Computed values

1T-hafnium ditelluride (P-3m1, #164) | r²SCAN+D3(BJ)-ATM | density of states within about 0.4 eV of the Fermi level 0.192 states/eV per atom
AcZnAsO (P4/nmm, #129), (100) surface, 8.3 Å film | DFT (PBEsol) | ionization energy 3.7 eV
Zr2AuAg (P4mm) | hybrid DFT (HSE06) | density of states within about 0.2 eV of the Fermi level 0.433 states/eV per atom | mean Fermi velocity 5.460 10⁵ m/s
Ge<sub>3</sub>SiC (Cm, #8), B incorporated on the C sublattice (next to 3 Ge and 1 Si), 1 in 6 | DFT (LDA) (remark: doubtful: it includes the strain energy of another functional's geometry) | substitution energy -1.1 eV